DFT results

crystal & symmetry & theory & softest optical mode frequency at q = 0 (negative if unstable) [cm⁻¹] \\
\hline
BaSrRhO$_4$ & I4mm & MACE-MPA-0 (machine-learned potential) & 61.40 \\